DFT results

* orthorhombic ZnSc3Mg (Cmcm, #63), (001) surface, 9.4 Å film: r2SCAN density of states within about 0.2 eV of the Fermi level 1.139 states/eV per atom
* In4GaAsSb4 (I-4m2), (100) surface, 4.5 Å film: SevenNet-l3i5 (machine-learned potential) surface energy 0.30 J/m2
* V2Cr2Al5 (Immm): r2SCAN (remark: doubtful: the cell and its end members may not have kept one structure) energy of mixing from V4Al5 and Cr4Al5 in the I4/mmm structure -56.24 meV/atom
* hexagonal Hf4C2AsTe (P-6m2, #187): HSE06 (remark: doubtful: it includes the strain energy of another functional's geometry) energy of formation -1.04 eV/atom
* VSnS3Te (P3m1), neutral S interstitial, 24-atom cell: r2SCAN+D3(BJ) density of states within about 0.4 eV of the Fermi level 0.303 states/eV per atom, spin polarisation near the Fermi level 47.82 %, net spin moment of the cell 7.634 μB, largest spin moment on one atom 1.925 μB
* monoclinic Ga4In2BP7 (Cm, #8), neutral P vacancy defect (site 5 of 7), 28-atom cell: TASK computed widest gap near the Fermi level 0.563 eV, computed gap between filled and empty levels 0.000 eV
* cubic AgAuMg2 (Fm-3m, #225), (110) surface, 6.9 Å film: PBEsol surface energy 0.97 J/m2
* Hf3Ta2S5Se5 (P3m1), I substituting for S (site 1 of 5), 1 in 15: rVV10 density of states within about 0.4 eV of the Fermi level 0.342 states/eV per atom
* tetragonal Al3Rh2Fe (P4/mmm, #123): PBEsol volume 12.5 Å³/atom
* PtCuZn3Sn2 (P63/mmc), Mg substituting for Sn, 1 in 12: r2SCAN lattice constant a 4.281 Å, lattice constant c 15.40 Å, mean distance from the doped site to its 7 nearest neighbours 2.783 Å, change in volume per atom -0.725 %
* MgSnSi2O6 (R3), sheet, 2 layers: HSE06+D3 cleavage energy 0.30 J/m2
* monoclinic ZnHgMg2Te4 (Pm, #6), neutral Mg vacancy defect (site 1 of 2), 32-atom cell: r2SCAN mean outward shift of the defect site's first shell of neighbours -0.185 Å, largest shift of a host atom 0.311 Å
* tetragonal triiron aluminide (Fe3Al) (I4/mmm, #139), (100) surface, 4.0 Å film: HISS (remark: doubtful: the run may have ended in a false, metastable or unconverged electronic or spin state) net moment 2.12 μB/atom
* monoclinic LuSeO3F (P21/m, #11), (010) surface, 10.3 Å film: HSE06 ionization energy 7.58 eV
* orthorhombic CuAsSe (Pnma, #62), Ge replacing As, 1 in 8: r2SCAN density of states within about 0.4 eV of the Fermi level 0.191 states/eV per atom
* trigonal Sn4NbS6Se4 (P3m1, #156), Te replacing Se (site 3 of 4), 1 in 12: HSE06+D3(BJ) (remark: doubtful: the cells may differ in a second way, such as a distortion that only some of them made, so their differences needn't come from the stated change) density of states within about 0.4 eV of the Fermi level 0.130 states/eV per atom